[DFT-LDA] CuFeSb (space group R3̄m), point defect Li_Cu (6-fold site), site fraction 1/8: electronic DOS in a window of about ±0.4 eV centered on the Fermi energy = 0.757 states/eV per atom, spin polarisation in the vicinity of the Fermi level = -39.47 %, total spin magnetic moment of the cell = 13.62 μB, largest atomic spin magnetic moment = 1.860 μB
[GGA-PBEsol] rhombohedral Y2Fe17N3 (space group R-3m), neutral Fe vacancy (site 2 of 4), 44-atom cell: electronic DOS in a window of about ±0.4 eV centered on the Fermi energy = 0.993 states/eV per atom, spin polarisation in the vicinity of the Fermi level = -6.47 %, total spin magnetic moment of the cell = 67.99 μB, largest atomic spin magnetic moment = 2.531 μB
[rev-vdW-DF2] Ti₅Ge₃ (space group P6₃/mcm): electronic DOS in a window of about ±0.4 eV centered on the Fermi energy = 0.777 states/eV per atom
[HSE] HgHfTiAg (space group Cmm2): electronic DOS in a window of about ±0.4 eV centered on the Fermi energy = 0.332 states/eV per atom
[HSE] La2Ni4AlP3 (space group P-4m2), Ga substituting for Al, 1 in 4: electronic DOS in a window of about ±0.4 eV centered on the Fermi energy = 0.370 states/eV per atom
[r²SCAN] Y₄ZnSe₃ (space group I4/mmm), point defect V_Zn[0], 32-site supercell: electronic DOS in a window of about ±0.4 eV centered on the Fermi energy = 0.435 states/eV per atom
[GGA-PBEsol] Mg₂WPd₉ (space group P4/mmm), point defect Pd_W[0], 48-site supercell: electronic DOS in a window of about ±0.4 eV centered on the Fermi energy = 0.788 states/eV per atom
[r²SCAN] LaW₂Si₂C (space group P4/mmm), point defect Bi_Si, site fraction 1/8: electronic DOS in a window of about ±0.4 eV centered on the Fermi energy = 0.417 states/eV per atom
[HSE] ScRhGe (space group Pnma): electronic DOS in a window of about ±0.4 eV centered on the Fermi energy = 0.273 states/eV per atom
[HSE] Ag₃Zn₄Al₂ (space group C2/m), point defect V_Zn[0] (next to 6 Ag, 2 Al and 4 Zn), 36-site supercell: electronic DOS in a window of about ±0.4 eV centered on the Fermi energy = 0.259 states/eV per atom
[r²SCAN] Pt₅NiGeSi₂ (space group Cm), point defect V_Pt[0] (11-fold site), 27-site supercell: electronic DOS in a window of about ±0.4 eV centered on the Fermi energy = 0.249 states/eV per atom
[optB88-vdW] CaYPt₂ (space group P4/mmm): electronic DOS in a window of about ±0.4 eV centered on the Fermi energy = 0.427 states/eV per atom
[optB88-vdW] Sr₂AuAg₃Al₄ (space group C222), point defect In_Al (site 2 of 3), site fraction 1/12: electronic DOS in a window of about ±0.4 eV centered on the Fermi energy = 0.475 states/eV per atom
[DFT-LDA] Sn₅HgSe₆ (space group C2/m): electronic DOS in a window of about ±0.4 eV centered on the Fermi energy = 0.311 states/eV per atom
[GGA-PBEsol] B2 VRu (space group Pm-3m), Au substituting for V, 1 in 16: electronic DOS in a window of about ±0.4 eV centered on the Fermi energy = 1.260 states/eV per atom
[r2SCAN+SOC] Ba2PtCu (space group R3m), Zr substituting for Ba (site 1 of 2), 1 in 14: electronic DOS in a window of about ±0.4 eV centered on the Fermi energy = 0.735 states/eV per atom